Relaxed structures from a DFT study of N on O's site near the interface of amorphous SiO2 on amorphous InGaZnO4

They can include metastable forms and reference structures, such as a clean host or a free molecule. Learned potentials proposed many of the starting structures, and made any amorphous part.

A periodic cell (Ga40In40NO299Si70Zn40, charge -1), relaxed in HSE06:
490
Lattice="11 11 0 -11 11 0 0 0 26.3236" pbc="T T T"
O -4.12 4.562 -0.001
Si -1.686 10.076 0.081
Si 9.308 10.078 0.094
O -3.376 9.964 0.151
O 7.62 9.973 0.18
O -1.251 11.551 0.383
O 9.754 11.552 0.391
O -4.29 12.898 0.393
O 6.715 12.902 0.403
O 1.556 7.499 0.528
O -6.36 14.768 0.549
O 1.544 18.5 0.518
Zn -2.156 2.155 0.586
Zn 0.438 5.806 0.593
Zn -2.165 13.148 0.595
O 4.653 14.77 0.557
Zn 0.437 16.806 0.59
O 2.159 2.509 0.701
Ga -4.724 11.156 0.697
Ga 6.272 11.165 0.723
O 2.188 13.505 0.725
O -8.846 10.472 0.794
O 2.158 10.469 0.815
In -5.605 5.801 0.936
In 5.393 5.803 0.924
O -1.467 6.056 0.983
O -1.468 17.05 0.997
O -4.343 7.452 1.109
O 6.655 7.453 1.114
O -1.007 9.05 1.163
O -1.01 20.044 1.166
In -2.374 7.602 1.877
Ga 0.929 8.711 1.936
In -2.378 18.597 1.889
Ga 0.91 19.707 1.926
Zn 2.982 3.877 1.97
Zn 2.987 14.88 1.995
O -1.971 3.231 2.171
O 1.035 4.734 2.191
In -9.107 12.011 2.182
In 1.916 12.011 2.205
O -1.962 14.225 2.173
O 1.045 15.731 2.183
O -4.957 10.763 2.45
O 6.036 10.782 2.478
O 4.3 5.41 2.665
Zn -6.395 9.374 2.728
O 4.306 16.4 2.682
O -8.301 8.455 2.834
Zn 4.608 9.39 2.753
Ga -0.332 3.611 2.86
O 2.712 8.469 2.854
Ga -0.32 14.605 2.852
O -0.041 7.48 3.093
O 0.748 10.252 3.121
O -0.05 18.48 3.099
O 0.734 21.253 3.094
O -5.029 13.835 3.156
O 5.974 13.831 3.197
O 0.402 1.995 3.273
O -7.495 10.923 3.326
O 0.423 12.994 3.28
O 3.506 10.94 3.363
O -7.906 13.515 3.401
Zn -3.159 13.519 3.48
O 3.109 13.533 3.455
Zn 7.843 13.502 3.472
O -2.844 8.546 3.647
O 8.163 8.573 3.642
Zn 3.652 6.989 3.763
Zn -3.593 10.299 3.834
Ga -5.462 15.503 3.782
Ga 5.531 15.498 3.816
Zn 3.633 17.988 3.76
O -4.004 5.596 3.928
Zn 0.788 5.897 3.919
Zn 7.401 10.31 3.859
O -4.002 16.613 3.885
Zn 0.784 16.899 3.908
In -5.973 12.19 3.981
In 5.027 12.2 4.039
Ga -8.781 9.859 4.145
Ga 2.231 9.858 4.178
O -2.452 11.84 4.218
O 8.539 11.85 4.242
O -5.874 8.192 4.252
O 5.127 8.212 4.28
O -0.669 4.526 4.489
O -0.65 15.525 4.475
In -0.378 0.623 4.642
In -0.367 11.617 4.638
Zn -4.173 7.386 4.85
Zn 6.827 7.402 4.831
In -1.062 8.161 4.784
In -1.063 19.169 4.794
O 2.404 6.147 4.947
O 2.397 17.125 4.946
Ga -8.457 13.202 5.148
O -4.854 10.868 5.23
Ga 2.552 13.199 5.194
O 6.15 10.879 5.273
O -9.276 11.551 5.346
In -2.609 4.939 5.393
O 1.73 11.553 5.399
O -6.261 15.581 5.437
In -2.597 15.966 5.354
O -3.69 14.177 5.524
O 4.742 15.569 5.477
O 7.28 14.162 5.598
O -8.409 8.998 5.687
O 2.619 9.015 5.725
O -0.48 9.845 5.713
O -0.438 20.845 5.716
O -2.426 6.953 5.818
O -6.752 12.885 5.842
O -2.453 17.976 5.793
O 4.246 12.877 5.923
Zn -5.949 9.3 5.95
Zn 5.053 9.311 6.005
O 0.177 7.017 6.111
O 0.168 18.015 6.125
O 1.835 3.575 6.177
O -0.898 1.862 6.302
Zn -0.136 3.657 6.328
Ga 3.127 4.964 6.297
In -3.054 12.266 6.324
O -0.882 12.858 6.288
O 1.853 14.561 6.254
Zn -0.138 14.658 6.315
Ga 3.13 15.973 6.307
In 7.928 12.26 6.372
Ga 1.882 7.527 6.531
Ga 1.877 18.525 6.53
Ga -5.368 14.525 6.705
Ga 5.626 14.521 6.77
O -4.783 7.936 6.949
O 6.219 7.957 6.987
In -9.028 10.479 7.216
O -1.543 15.795 7.231
O -1.553 4.789 7.284
In 1.992 10.486 7.273
O -2.858 10.525 7.447
O 8.189 10.501 7.424
O 2.976 6.371 7.457
Ga -0.985 6.624 7.522
O -6.781 10.132 7.51
O -4.875 12.835 7.5
O 2.989 17.383 7.456
Zn -0.98 9.847 7.596
O 4.236 10.153 7.585
Ga -6.509 11.958 7.579
O 6.122 12.832 7.619
O -4.419 15.91 7.622
Ga -0.967 17.602 7.555
Zn -0.95 20.814 7.601
O -4.412 4.91 7.68
Ga 4.492 11.972 7.679
Ga -3.486 8.845 7.869
Ga 7.53 8.851 7.895
O -7.043 14.877 7.873
O 3.98 14.891 7.932
O -8.279 12.27 8.035
O -1.791 8.133 8.24
O 1.577 8.62 8.193
O 2.729 12.269 8.184
O -1.779 19.116 8.247
O 1.591 19.627 8.187
Zn -0.638 1.654 8.338
Zn -0.646 12.671 8.35
Zn -5.308 6.627 8.408
Zn 5.712 6.629 8.408
O -10.685 10.981 8.444
O 0.299 10.988 8.446
O -2.528 13.24 8.376
O 8.481 13.225 8.447
Ga 2.393 2.975 8.501
Ga 2.385 14.021 8.506
Ga -3.047 4.021 8.608
Ga -3.057 15.034 8.565
O 0.562 3.255 8.738
O 0.353 6.161 8.8
O 0.552 14.257 8.759
O 0.384 17.134 8.811
Ga -4.2 12.458 9.284
In 2.295 6.965 9.412
Ga 6.792 12.482 9.422
In 2.282 17.978 9.418
O -6.659 7.636 9.518
O 4.349 7.64 9.517
O -5.973 11.7 9.53
O -4.176 9.068 9.575
O 6.866 9.152 9.601
Ga -0.219 4.672 9.671
In -6.268 9.624 9.661
In 4.763 9.616 9.745
O 5.016 11.719 9.693
Ga -0.239 15.662 9.699
O -4.423 14.277 9.834
Zn -6.195 15.092 9.794
O -2.066 15.964 9.81
O -2.057 4.879 9.927
O 6.612 14.303 9.936
Zn 4.802 15.088 9.892
Zn 0.91 9.642 10.008
Zn 0.985 20.714 10.02
O -7.865 13.979 10.252
O 3.09 14.027 10.297
O -4.737 6.1 10.448
O -4.704 17.121 10.4
O 3.494 5.54 10.573
O 3.437 16.568 10.619
O -3.368 11.671 10.709
O 2.869 10.117 10.765
O -8.07 10.204 10.801
O 7.676 11.722 10.839
In -2.667 9.675 10.857
In 8.396 9.676 10.896
O -0.711 10.333 10.851
O 10.347 10.384 10.87
O 1.39 7.986 11.096
In 3.145 12.119 11.051
O 1.409 19.036 11.107
Ga -3.078 5.827 11.213
In -7.577 12.174 11.191
Ga -3.06 16.799 11.209
O 0.541 4.959 11.333
Ga -6.242 6.734 11.341
Ga 4.799 6.709 11.324
O -1.32 13.45 11.35
O 0.396 15.949 11.401
O -1.197 2.504 11.457
Zn 2.369 4.243 11.525
Zn 2.238 15.29 11.542
O -2.028 18.299 11.62
O -2.015 7.249 11.658
In -3.415 13.558 11.728
Ga -0.447 11.92 11.829
In 7.763 13.65 11.813
Ga -0.326 0.919 11.878
O 1.373 1.62 12.037
O 1.271 12.548 11.982
O -5.52 13.056 12.041
O -6.244 8.478 12.095
O 4.783 8.476 12.068
In 0.153 6.892 12.358
O 5.74 13.505 12.364
In 0.149 17.916 12.361
N -3.162 15.489 12.546
Zn -0.425 3.838 12.64
O -3.376 4.624 12.577
Zn -1.03 14.982 12.616
In 2.726 8.884 12.727
In -8.281 8.942 12.753
O -3.428 9.492 12.774
O 7.578 9.505 12.793
O 4.662 5.707 13.069
O 3.596 12.202 13.109
O 4.597 16.727 13.097
O -7.41 12.024 13.344
O 2.259 6.823 13.351
O -1.032 11.031 13.413
O 9.959 11.073 13.429
O 2.216 17.878 13.389
O 2.526 4.154 13.454
Zn -2.482 7.912 13.494
Ga -5.229 9.193 13.548
Ga 5.782 9.202 13.536
Si -5.853 12.491 13.535
O 2.489 15.199 13.464
Zn -2.482 18.894 13.483
Si 5.122 12.56 13.561
O -0.746 5.496 13.67
O -0.598 8.363 13.696
O 5.924 11.142 13.668
Zn 7.919 11.22 13.695
O -0.772 16.635 13.746
O -0.618 19.409 13.678
O -9.627 10.11 13.791
O 1.398 10.059 13.765
O -5.029 11.102 13.789
Zn -3.046 11.159 13.789
Si 3.209 5.6 13.872
In 5.991 15.235 13.9
In -4.713 15.375 13.946
Si 3.141 16.643 13.903
O 8.245 13.102 14.015
In 1.82 13.17 13.953
O -0.226 13.78 14.047
In 1.918 2.089 14.063
Si -0.14 9.853 14.137
O -2.792 13.037 14.055
O -0.125 2.698 14.183
Si -0.166 20.881 14.157
O -4.274 7.792 14.421
O 6.761 7.813 14.447
O 4.122 9.195 14.531
O -6.89 9.198 14.56
O -5.648 13.678 14.572
O 5.183 13.555 14.803
Si -1.524 2.543 14.994
Si -1.544 13.555 14.962
Si -1.218 5.446 15.214
Si -1.234 16.478 15.273
O -4.621 5.339 15.521
O 3.459 5.649 15.469
O -2.304 6.638 15.467
O -1.934 15.036 15.541
O 3.425 16.667 15.499
O -1.896 4.022 15.557
Si -3.947 6.75 15.637
O -4.658 16.433 15.639
O -2.303 17.664 15.618
O -0.628 10.01 15.697
Si -3.937 17.829 15.724
O -0.65 21.016 15.716
O 2.082 13.041 15.923
O -8.882 13.047 16.042
O 0.075 5.664 16.141
Si -6.922 9.704 16.109
Si 4.061 9.703 16.082
O -1.279 1.537 16.23
O -1.21 12.553 16.192
O 0.079 16.622 16.183
O -5.605 10.608 16.338
O 5.391 10.59 16.305
O -8.227 10.541 16.533
O 2.753 10.552 16.462
O -3.075 10.799 16.49
O 7.902 10.76 16.538
Si -1.462 11.02 16.637
Si 9.507 10.999 16.673
Si 3.646 5.127 16.987
O -6.563 14.737 17.035
Si 3.623 16.141 17.019
O -4.32 7.429 17.052
O 6.649 7.554 17.1
O -6.762 8.479 17.138
O 4.174 8.487 17.131
Si 2.467 12.036 17.084
O 4.433 14.769 17.059
Si -8.504 12.015 17.183
Si -4.457 11.204 17.27
Si 6.51 11.188 17.276
O -4.665 12.802 17.413
O 6.321 12.787 17.419
O 2.151 4.967 17.62
Si 0.631 5.507 17.632
O 2.143 15.964 17.674
Si 0.618 16.494 17.675
O 4.497 6.124 17.949
Si -5.707 7.517 17.881
Si 5.239 7.548 17.896
Si -6.012 13.547 17.949
Si 4.967 13.54 17.926
O -7.184 12.441 18.043
O 3.78 12.449 17.958
O 4.493 17.128 17.969
O -1.041 10.764 18.167
O 9.964 10.754 18.193
O 1.283 11.956 18.185
O 0.597 6.996 18.28
O -9.686 11.912 18.28
O 0.571 17.987 18.308
O -0.346 4.539 18.495
O -0.365 15.532 18.534
O -4.497 10.559 18.757
O 6.43 10.554 18.764
Si -0.046 11.708 19.027
Si -0.055 0.7 19.069
O -0.891 2.067 19.289
O -5.227 8.09 19.33
O -0.898 13.055 19.303
O 5.677 8.102 19.365
O -5.627 14.134 19.414
O 5.333 14.085 19.416
O 2.604 8.118 19.633
O 2.603 19.108 19.614
Si 1.164 7.384 19.724
Si 1.163 18.378 19.741
Si -0.627 3.575 19.757
Si -0.643 14.559 19.786
Si -5.113 9.614 19.903
Si 5.839 9.624 19.931
O -6.644 9.961 20.324
O 4.324 9.988 20.393
O 0.329 11.021 20.43
O 3.128 4.003 20.453
O 0.165 8.391 20.499
O -10.737 11.027 20.494
O 3.114 14.985 20.478
O 0.18 19.392 20.522
O 1.353 6.028 20.567
O 1.36 17.025 20.588
O 0.667 3.517 20.71
O -1.87 4.11 20.672
O 0.651 14.511 20.738
Si 4.698 14.835 20.674
Si -6.29 14.861 20.674
O -1.89 15.085 20.697
O 5.253 5.373 20.883
Si -7.657 8.831 20.863
Si 3.324 8.832 20.901
O 5.25 16.349 20.867
Si 1.785 4.581 21.103
Si 1.774 15.572 21.123
Si 0.607 9.722 21.324
O -4.269 9.782 21.26
O 6.723 9.783 21.262
Si 0.622 20.72 21.349
O -6.943 7.662 21.743
O -8.802 9.594 21.71
O 2.162 9.564 21.749
O 4.043 7.666 21.781
O -6.02 14.005 22.015
O 4.982 13.993 22.023
Si -5.989 6.402 22.067
Si 5.012 6.414 22.09
Si -2.167 3.973 22.255
Si -2.181 14.951 22.28
O -4.523 6.947 22.413
O 6.477 6.965 22.435
O -3.452 14.006 22.541
O 7.553 14.04 22.516
O 1.929 4.748 22.694
O -0.203 9.843 22.692
O 1.914 15.733 22.716
O -0.146 20.789 22.747
O -2.112 8.049 22.826
Si -4.256 10.36 22.787
Si 6.777 10.366 22.785
O -2.092 19.025 22.836
O -4.942 11.821 22.886
O 6.109 11.834 22.897
O -0.843 3.434 22.999
O -2.448 5.421 22.974
Si -4.89 13.42 22.998
Si 6.131 13.432 22.997
O -0.849 14.421 23.019
O -2.474 16.4 22.994
O -2.683 10.61 23.119
O 8.362 10.595 23.075
Si -3.143 6.878 23.201
Si -3.141 17.872 23.217
O 4.377 5.571 23.348
O 4.369 16.571 23.329
Si -1.578 9.477 23.402
Si 9.445 9.455 23.409
O -4.912 9.343 23.829
O 6.127 9.364 23.845
Si 2.924 5.075 23.904
Si 2.926 16.07 23.909
O -5.224 13.89 24.512
O 5.802 13.904 24.513
Si -0.437 3.459 24.569
Si -0.435 14.46 24.586
O 2.368 6.356 24.741
O 2.375 17.351 24.744
O 0.73 2.373 24.809
O 2.963 3.704 24.777
O -3.413 6.91 24.807
O 0.738 13.383 24.841
O 2.978 14.704 24.79
O -3.408 17.912 24.823
O -1.299 9.402 24.981
O -1.325 20.398 24.994
O -8.17 9.09 25.07
O 2.829 9.097 25.08
O -8.022 11.935 25.08
O 2.981 11.934 25.098
O -0.113 4.947 25.166
O -0.116 15.954 25.17
O -1.867 3.19 25.322
O -1.863 14.193 25.341
Si 2.24 2.375 25.412
Si 2.252 13.379 25.432
In -2.301 5.276 25.64
In -4.814 8.444 25.625
In 6.197 8.454 25.635
Si 2.754 7.592 25.719
In -2.305 16.273 25.655
Si 2.752 18.591 25.719
Si -7.835 10.496 25.862
Si 3.167 10.496 25.879
Si -5.058 14.219 26.085
Si 5.956 14.225 26.089
O -6.698 7.293 26.206
O 4.307 7.295 26.193
O -6.229 10.324 26.298
O 4.772 10.325 26.319
O -4.132 15.556 26.313
